DFT results

HSE run on Tl2AgIrCl6 (space group P-3m1), on the lattice of Cs2AgIrCl6 finished: calculated band gap = 3.30 eV
GGA-PBEsol run on Nb2RhNiCu2Al2 (space group P-4m2) finished: elastic constant C33 = 219.1 GPa, elastic constant C44 = 88.40 GPa, Poisson's ratio (Hill average) = 0.382, longitudinal speed of sound in a polycrystal = 5.674 km/s, transverse speed of sound in a polycrystal = 2.484 km/s, elastic Debye temperature = 347.8 K